Computed values

Compound  Space group  Case  Method  Remark  Result
monoclinic TlAlGeS3  P21/m, no. 11  Mn substituting for Ge (MnGe)  HSE06  further charges may be stable  E(0/2-) - E_VBM 0.84 eV; E_CBM - E(0/2-) 0.27 eV
interface between a-Nb0.7Si0.3O2.35 and InAlAs2  -  -  r²SCAN  a learned potential made the glass; this method failed its lab check  mass density of the insulator 3.338 g/cm3; ε_inf (insulator) 3.371